First-principles data

With DFT (PBEsol), we obtain for Ba2CdReO6 (space group Fm-3m) a density of states within about 0.2 eV of the Fermi level of 0.501 states/eV per atom, a spin polarisation near the Fermi level of 78.08 %, a shear modulus (Hill average) of 53.66 GPa, a Young's modulus (Hill average) of 142.1 GPa, an elastic constant C11 of 217.5 GPa and an elastic constant C12 of 92.95 GPa.
With hybrid DFT (HSE06), we obtain for CaNiSn (space group P4/nmm) a density of states within about 0.2 eV of the Fermi level of 0.508 states/eV per atom.
Calculations on As2Ba3O8 (space group R-3m) with HSE06+BSE yield a binding energy of the lowest direct exciton of 1.084 eV and a refractive index at 589 nm with excitons of 1.907.
Calculations on calcium metavanadate (space group C2/m) ((001) in-plane biaxial strain of -1.2%) with DFT (r2SCAN) yield an energy relative to the unstrained cell of 1.464 meV/atom and a mean in-plane stress, positive in tension of -1.178 GPa.
Calculations on B3AlP3As (space group Pmm2) with DFT (r2SCAN) yield a lattice constant a of 3.365 Å, a lattice constant b of 3.381 Å, a lattice constant c of 9.916 Å, a density of 3.346 g/cm³ and a mean distance to the nearest neighbour of 2.053 Å.
Calculations on K2HfHF5 (space group Amm2) (at 8 GPa) with hybrid DFT (HSE06) yield a calculated band gap of 6.91 eV.
With DFT (LDA), we obtain for BaVO3 (space group Pm-3m) (+1.5% uniaxial strain along [111]) a density of states within about 0.2 eV of the Fermi level of 0.337 states/eV per atom.
Calculations on Sn3Ta2Ti3Zr (space group Amm2) with HISS yield a density of states within about 0.2 eV of the Fermi level of 0.289 states/eV per atom.
With DFT (PBEsol), we obtain for ordered PbS0.5Te0.5 (space group R3m) ((0001) in-plane biaxial strain of -0.5%) a volume of 29.2 Å³ per atom.
With DFT (LDA), we obtain for FeZn2 (space group I4/mmm) (uud spin arrangement) a net moment of 0.28 μB per atom.
With DFT (r2SCAN), we obtain for Ta8Cd (space group I4/mmm) a density of 15.71 g/cm³, a mean distance to the nearest neighbour of 2.844 Å, a lattice constant a of 9.786 Å, a lattice constant c of 3.443 Å and a mean distance from the Cd site to its 14 nearest neighbours of 3.094 Å.
With DFT (PBEsol), we obtain for ordered Sb2Se0.5Te2.5 (space group Imm2) (at p = 3 GPa) (remark: doubtful: it relaxed to a cell whose proportions differ from the given one's by over 8%) a density of states within about 0.2 eV of the Fermi level of 0.583 states/eV per atom.